DFT results

crystal  symmetry  functional  valence-band effective DOS at 300 K [cm⁻³]  splitting between the top valence band and the next same-spin band [eV]  energy offset to the valence-band maximum of the other spin channel [eV]
Rb2KHgF6 (rubidium potassium mercury fluoride)  P-1, triclinic  DFT (r2SCAN)  5.9e+20  0.81  0.16
K2Pa2S5 (potassium protactinium sulfide)  Cmce, orthorhombic  r2SCAN+rVV10  1.3e+20  0.12  1.69
Cs2KGdF6 (cesium potassium gadolinium fluoride)  I4/m, tetragonal  DFT (r2SCAN)  3.1e+21  0.00  0.86
Ti2VO4 (titanium vanadium oxide)  Fdd2, orthorhombic  r2SCAN+U  2e+20  0.00  0.10
La5NiRe3O16  P-1  r2SCAN+U  2.4e+20  0.20  0.31
CsMo(SO4)2  P-3, trigonal  r2SCAN+U  1.4e+21  0.30  1.43
Na2InVF6  P1  r2SCAN+U  2.3e+20  0.12  0.90
Ni2Fe3Sb(PO4)6  R3, rhombohedral  r2SCAN+U  1.9e+20  0.10  0.03